At the HSE06 hybrid DFT level, tetragonal KN3 shows a calculated band gap of 5.57 eV. At the HSE06 hybrid DFT level, wurtzite-derived BeSiN2 shows a calculated band gap of 6.49 eV.